First-principles data

zircon-type ScVO4 [I41/amd], interstitial O
functional: r2SCAN with HSE06 band edges
transition level above valence band (+2/+1): 0.20 eV
transition level below conduction band (+2/+1): 3.96 eV
transition level above valence band (+1/0): 1.02 eV
transition level below conduction band (+1/0): 3.14 eV
transition level above valence band (0/-2): 2.82 eV
transition level below conduction band (0/-2): 1.35 eV

AgInMg₂Se₄ [I4̄2m], Mg_In center, at the allowed chemical potentials that minimize its formation energy
functional: r2SCAN+rVV10 with HSE06 band edges
remark: further charges may be stable
formation energy with Fermi level in mid gap: 0.53 eV

GaLa₃O [Pm3̄m], (111) face, top layer La₃Ga, then O
functional: r2SCAN+rVV10
work function: 3.2 eV

BaF₁₀Zr₂ [C2/c], Gd_Ba center
functional: HSE06
remark: further charges may be stable; 4f levels left out
transition level above valence band (+1/0): 7.53 eV
transition level below conduction band (+1/0): 0.77 eV

K₄(H₂P₂O₇)₂·H₂O [C2/c], V_H center, 8f site at (0.09, 0.3, 0.65), most favorable growth conditions for the defect
functional: r2SCAN with HSE06 band edges
remark: further charges may be stable
formation energy with Fermi level in mid gap: 0.05 eV

PtS₂ [R3̄m], V_S center, at the allowed chemical potentials that minimize its formation energy
functional: r2SCAN+rVV10 with HSE06 band edges
remark: further charges may be stable
formation energy with Fermi level at valence band top (charge 0): 1.92 eV
formation energy with Fermi level at valence band top (charge -1): 3.51 eV
formation energy with Fermi level at valence band top (charge -2): 5.52 eV
formation energy with Fermi level at valence band top (charge -3): 8.00 eV
formation energy with Fermi level at valence band top (charge -4): 10.57 eV

AgF₆Mo [P1̄], (11̄1) face, top layer F, then 2 F
functional: r2SCAN+U
moment within spheres of topmost atoms (Mo): 0.51 μB

MoO₃ [Pna2₁], Sb_Mo center
functional: r2SCAN with HSE06 band edges
zero phonon line (electron capture at charge 0): 2.00 eV
relaxation energy (electron capture at charge 0): 1.11 eV
mean phonon energy (electron capture at charge 0): 50 meV
lower bound on the Huang Rhys factor (electron capture at charge 0): 22.1
classical barrier to nonradiative capture (electron capture at charge 0): 0.18 eV
emission peak if radiative (electron capture at charge 0): 0.89 eV

Y₀.₇₅Gd₀.₂₅TiO₃ [Pnma], randomly substituted solid solution
functional: r2SCAN+U
mean sizes of spin moments in atomic spheres (Gd): 6.82 μB
mean sizes of spin moments in atomic spheres (Ti): 0.68 μB

Ba3V2O8 [R-3m], N on O's site, site 6c at 0 0 0.33, in the growth that favours it most
functional: r2SCAN with HSE06 band edges
remark: further charges may be stable
formation energy with Fermi level at valence band top (charge +3): -3.40 eV
formation energy with Fermi level at valence band top (charge +2): -1.81 eV
formation energy with Fermi level at valence band top (charge +1): -0.02 eV
formation energy with Fermi level at valence band top (charge 0): 2.29 eV
formation energy with Fermi level at valence band top (charge -1): 4.63 eV

Al₃Hf₂Ir₂NiSc [Amm2], (010) face, top layer half a plane of Al, then ScNiAl
functional: r²SCAN
work function: 4.0 eV

BiMnO3 [C2/c], (001) surface, ending in BiO over O
functional: r²SCAN
work function: 3.2 eV